Relaxed structures from a DFT study of S on C's site next to a vacancy of Si in SiC (P63mc)

They can include metastable forms and reference structures, such as a clean host or a free molecule. Learned potentials proposed many of the starting structures, and made any amorphous part.

A periodic cell (C199SSi199, charge -1, net moment 1 μB), relaxed in r2SCAN:
399
Lattice="15.3893 0 0 -7.6947 13.3275 0 0 0 20.1545" pbc="T T T"
Si 9.233 0.001 -0.001
Si 7.694 2.667 -0.001
Si 10.771 2.667 -0.001
Si -3.079 5.332 0
Si 6.157 5.331 0
Si 9.233 5.332 0
Si -4.618 7.997 0
Si -1.54 7.997 -0.001
Si 4.618 7.996 -0.001
Si 7.695 7.996 0
Si -6.155 10.661 0
Si -3.079 10.662 -0.001
Si -0.001 10.662 -0.001
Si 3.078 10.662 -0.001
Si 6.157 10.661 0
C 6.158 -0.001 1.885
C 9.234 0 1.888
C 12.311 -0.001 1.886
C -1.539 2.665 1.885
C 1.541 2.664 1.882
C 4.621 2.666 1.882
C 7.697 2.666 1.887
C 10.772 2.666 1.889
C -3.079 5.332 1.89
C 0 5.332 1.885
C 3.08 5.332 1.884
C 6.158 5.331 1.889
C 9.234 5.331 1.89
C -4.616 7.996 1.89
C -1.539 7.997 1.889
C 1.54 7.998 1.886
C 4.619 7.997 1.888
C 7.696 7.996 1.89
C -6.155 10.66 1.889
C -3.077 10.66 1.888
C 0.001 10.662 1.888
C 3.079 10.662 1.889
C 6.156 10.66 1.888
C -7.694 13.325 1.884
C -4.615 13.324 1.883
Si 0.002 1.775 2.509
Si 3.083 1.774 2.508
Si 6.159 1.776 2.516
Si 9.234 1.777 2.52
Si 12.311 1.775 2.513
Si -1.539 4.443 2.513
Si 1.542 4.442 2.51
Si 4.619 4.442 2.518
Si 7.695 4.442 2.521
Si 10.773 4.442 2.52
Si -3.077 7.108 2.52
Si 0.002 7.11 2.514
Si 3.08 7.109 2.516
Si 6.156 7.107 2.522
Si 9.234 7.108 2.521
Si -4.616 9.774 2.521
Si -1.538 9.773 2.519
Si 1.54 9.774 2.518
Si 4.618 9.773 2.52
Si 7.696 9.773 2.521
Si -6.154 12.438 2.516
Si -3.075 12.438 2.515
Si 0.001 12.439 2.519
Si 3.078 12.438 2.518
Si 6.156 12.437 2.515
C 0.003 1.775 4.4
C 3.089 1.771 4.394
C 6.163 1.774 4.406
C 9.236 1.776 4.415
C 12.309 1.773 4.408
C -1.538 4.442 4.41
C 1.543 4.442 4.401
C 4.618 4.442 4.41
C 7.696 4.442 4.416
C 10.774 4.442 4.417
C -3.076 7.107 4.417
C 0.002 7.112 4.409
C 3.08 7.112 4.407
C 6.157 7.107 4.416
C 9.235 7.108 4.417
C -4.615 9.773 4.416
C -1.537 9.772 4.415
C 1.54 9.774 4.413
C 4.618 9.773 4.414
C 7.696 9.773 4.416
C -6.154 12.438 4.41
C -3.071 12.435 4.407
C 0.003 12.438 4.413
C 3.078 12.438 4.413
C 6.154 12.437 4.408
Si 6.159 0 5.038
Si 9.234 -0.001 5.039
Si 1.557 2.657 5.009
Si 4.624 2.66 5.034
Si 7.695 2.664 5.041
Si 10.773 2.664 5.038
Si 13.849 2.658 5.014
Si -3.076 5.33 5.038
Si 0.007 5.336 5.015
Si 3.08 5.335 5.035
Si 6.154 5.329 5.044
Si 9.233 5.33 5.041
Si -4.616 7.997 5.041
Si -1.536 7.997 5.038
Si 1.544 7.998 5.036
Si 4.618 7.996 5.041
Si 7.694 7.996 5.042
Si -6.154 10.664 5.041
Si -3.075 10.662 5.039
Si 0.002 10.662 5.039
Si 3.079 10.661 5.038
Si 6.156 10.662 5.039
Si -4.608 13.325 5.029
Si 4.617 13.324 5.035
Si 7.693 13.325 5.029
C 9.235 -0.001 6.927
C 15.383 -0.001 6.91
C 1.564 2.657 6.884
C 4.627 2.654 6.903
C 7.698 2.665 6.927
C 10.777 2.664 6.928
C 13.846 2.658 6.911
C -3.074 5.329 6.932
C 0.005 5.337 6.911
C 3.074 5.341 6.907
C 6.154 5.328 6.93
C 9.235 5.33 6.93
C -4.615 7.996 6.929
C -1.535 7.994 6.928
C 1.54 8 6.925
C 4.619 7.997 6.927
C 7.696 7.996 6.929
C -6.154 10.665 6.929
C -3.074 10.661 6.926
C 0.002 10.662 6.927
C 3.078 10.663 6.926
C 6.157 10.663 6.927
C -4.604 13.324 6.905
C -1.534 13.325 6.925
C 4.616 13.326 6.925
Si 0.024 3.541 7.388
Si 1.55 0.88 7.541
Si 4.617 0.893 7.555
Si 7.694 0.889 7.56
Si 10.772 0.886 7.559
Si 13.852 0.878 7.552
Si 6.149 3.547 7.571
Si 3.11 3.562 7.586
Si 9.233 3.552 7.56
Si 12.312 3.552 7.556
Si -1.535 6.218 7.556
Si 1.553 6.221 7.553
Si 4.611 6.214 7.57
Si 7.691 6.217 7.562
Si 10.772 6.22 7.561
Si -3.075 8.886 7.559
Si 0.004 8.887 7.559
Si 3.082 8.885 7.559
Si 6.156 8.885 7.561
Si 9.234 8.888 7.561
Si 4.618 11.547 7.558
Si -4.613 11.557 7.562
Si -1.537 11.553 7.56
Si 1.54 11.551 7.559
Si 7.696 11.555 7.562
C 1.538 0.679 9.366
C 4.623 0.891 9.447
C 3.23 3.641 9.367
C 7.698 0.888 9.454
C 10.768 0.886 9.456
C 13.829 0.868 9.454
C 6.185 3.545 9.46
C 9.241 3.555 9.455
C 12.302 3.553 9.456
C -1.537 6.223 9.456
C 1.553 6.246 9.451
C 4.625 6.248 9.46
C 7.698 6.221 9.456
C 10.778 6.219 9.456
C -3.075 8.883 9.454
C 0.003 8.89 9.456
C 3.084 8.894 9.454
C 6.161 8.891 9.455
C 9.236 8.887 9.455
C -4.602 11.541 9.456
C 4.612 11.544 9.454
C 7.685 11.543 9.457
C -1.535 11.552 9.454
C 1.54 11.551 9.455
S 0.241 3.404 9.553
Si 0.002 0.003 10.097
Si 3.087 0.017 10.084
Si 6.149 0.009 10.075
Si 9.226 -0.001 10.08
Si 13.723 2.581 10.149
Si 4.581 2.688 10.06
Si 7.697 2.667 10.08
Si 10.755 2.661 10.084
Si -3.079 5.333 10.089
Si 3.093 5.288 10.068
Si 6.15 5.324 10.073
Si 9.232 5.332 10.079
Si 0.024 5.483 10.149
Si -4.617 7.999 10.079
Si -1.539 8.013 10.084
Si 1.552 8.015 10.081
Si 4.624 8.001 10.081
Si 7.696 7.997 10.078
Si -6.151 10.67 10.077
Si -3.073 10.664 10.08
Si -0.001 10.668 10.08
Si 3.076 10.662 10.08
Si 6.155 10.659 10.082
Si 4.599 13.308 10.084
C 3.075 0.005 11.969
C 6.153 0.003 11.966
C 9.23 0 11.97
C 15.381 0.002 11.977
C 4.61 2.668 11.963
C 7.693 2.665 11.97
C 10.766 2.664 11.972
C 13.83 2.659 11.997
C -0.002 5.347 11.995
C 3.074 5.331 11.967
C 6.153 5.332 11.967
C 9.232 5.332 11.968
C 12.309 5.333 11.972
C -4.618 7.999 11.968
C -1.54 8.002 11.972
C 1.539 8.001 11.971
C 4.615 8.001 11.971
C 7.693 7.998 11.967
C -6.157 10.665 11.967
C -3.078 10.665 11.969
C -0.001 10.665 11.969
C 3.076 10.663 11.969
C 6.152 10.663 11.971
C 4.61 13.325 11.973
C 1.52 2.665 12.134
Si 0.038 1.792 12.61
Si 3.032 1.807 12.578
Si 6.137 1.786 12.59
Si 9.223 1.777 12.602
Si 12.297 1.77 12.621
Si -1.542 4.444 12.608
Si 1.549 4.396 12.598
Si 4.605 4.435 12.59
Si 7.687 4.442 12.595
Si 10.767 4.443 12.601
Si -3.08 7.113 12.6
Si 0.001 7.121 12.619
Si 3.078 7.096 12.595
Si 6.152 7.105 12.595
Si 9.231 7.11 12.597
Si -4.619 9.78 12.596
Si -1.543 9.781 12.601
Si 1.538 9.776 12.601
Si 4.615 9.773 12.601
Si 7.694 9.777 12.596
Si -0.007 12.444 12.598
Si 3.072 12.438 12.602
Si 6.158 12.441 12.603
Si -6.155 12.451 12.595
Si -3.088 12.451 12.595
C -0.03 1.762 14.521
C 3.096 1.766 14.507
C 6.156 1.778 14.492
C 9.23 1.777 14.497
C 12.3 1.775 14.508
C -1.539 4.442 14.501
C 4.613 4.443 14.495
C 7.693 4.444 14.493
C 10.771 4.443 14.496
C 1.537 4.47 14.515
C -3.079 7.109 14.496
C -0.003 7.117 14.506
C 3.078 7.113 14.495
C 6.154 7.109 14.493
C 9.232 7.109 14.493
C -4.619 9.775 14.493
C -1.541 9.776 14.496
C 1.537 9.776 14.497
C 4.614 9.775 14.497
C 7.693 9.775 14.494
C -6.159 12.443 14.496
C -3.078 12.438 14.494
C -0.002 12.44 14.494
C 3.074 12.439 14.497
C 6.149 12.436 14.499
Si 3.08 0.009 15.116
Si 6.151 0.004 15.112
Si 9.23 0.001 15.117
Si 15.382 0.003 15.124
Si 1.538 2.665 15.077
Si 4.611 2.661 15.115
Si 7.688 2.666 15.113
Si 10.766 2.666 15.121
Si 13.848 2.658 15.127
Si -3.077 5.33 15.118
Si 0.007 5.334 15.124
Si 3.072 5.334 15.119
Si 6.148 5.329 15.113
Si 9.23 5.332 15.115
Si -4.619 7.999 15.115
Si -1.541 8.001 15.12
Si 1.541 7.998 15.119
Si 4.614 7.996 15.114
Si 7.692 7.998 15.114
Si -6.158 10.669 15.114
Si -3.08 10.667 15.114
Si -0.002 10.665 15.116
Si 3.076 10.662 15.118
Si 6.153 10.662 15.116
Si 4.614 13.325 15.121
C 6.154 0.001 17.005
C 9.232 0.001 17.007
C 12.309 -0.001 17.01
C 1.537 2.666 16.996
C 4.619 2.668 17.01
C 7.693 2.667 17.006
C 10.769 2.667 17.01
C 13.844 2.669 17.016
C -0.005 5.334 17.014
C 3.081 5.334 17.012
C 6.156 5.332 17.006
C 9.232 5.332 17.006
C 12.309 5.333 17.008
C -4.618 7.997 17.006
C -1.542 7.998 17.009
C 1.539 7.998 17.009
C 4.617 7.997 17.007
C 7.694 7.997 17.005
C -3.08 10.662 17.006
C -0.001 10.663 17.007
C 3.077 10.662 17.008
C 6.155 10.661 17.008
C 9.232 10.661 17.006
C -4.618 13.324 17.01
C 7.693 13.322 17.014
Si 1.538 0.892 17.629
Si 4.614 0.891 17.633
Si 7.692 0.89 17.634
Si 10.771 0.889 17.636
Si 13.851 0.889 17.637
Si 0.003 3.552 17.631
Si 3.074 3.552 17.629
Si 6.153 3.556 17.635
Si 9.23 3.555 17.636
Si 12.309 3.556 17.639
Si -1.541 6.22 17.638
Si 1.539 6.218 17.635
Si 4.617 6.219 17.636
Si 7.693 6.22 17.634
Si 10.77 6.221 17.635
Si -3.08 8.887 17.636
Si -0.001 8.886 17.636
Si 3.078 8.885 17.636
Si 6.155 8.885 17.635
Si 9.232 8.886 17.634
Si 4.617 11.55 17.637
Si 7.695 11.55 17.638
Si -4.619 11.552 17.635
Si -1.541 11.552 17.634
Si 1.538 11.551 17.636
C 1.539 0.888 19.529
C 4.617 0.888 19.53
C 7.695 0.889 19.531
C 10.772 0.889 19.532
C 13.849 0.888 19.533
C 0 3.554 19.53
C 3.078 3.554 19.528
C 6.158 3.556 19.532
C 9.233 3.555 19.532
C 12.309 3.556 19.534
C -1.541 6.221 19.534
C 1.539 6.22 19.532
C 4.619 6.221 19.533
C 7.695 6.22 19.532
C 10.771 6.22 19.532
C -3.079 8.885 19.532
C -0.001 8.885 19.532
C 3.079 8.885 19.532
C 6.156 8.884 19.531
C 9.233 8.884 19.532
C -4.617 11.548 19.532
C 4.617 11.55 19.532
C 7.695 11.548 19.533
C -1.54 11.55 19.53
C 1.539 11.551 19.532
Si 0.001 -0.001 20.15
Si 3.078 -0.001 20.149
Si 1.54 2.665 20.148
Si 4.617 2.667 20.149
Si 6.155 0 20.151
Si 12.311 0 20.152
Si -1.539 2.666 20.15
Si 0 5.331 20.15
Si 3.079 5.33 20.15
Si 1.539 7.996 20.152
